{"compound": "the gas-phase reaction HfCp2Cl2 + H2O → HfCpCl2(OH) + CpH", "method": "ωB97M(2)//PBE0-D3(BJ)", "remark": "not checked against measurements", "enthalpy of reaction at 298 K [kJ mol⁻¹]": 26.1}
{"compound": "gas-phase reaction P(vinyl)3 → PH(vinyl)2 + C2H2", "method": "ωB97M-V//PBE0-D3(BJ) in PySCF", "remark": "not checked against measurements", "enthalpy of reaction at 298 K [kJ mol⁻¹]": 166.0}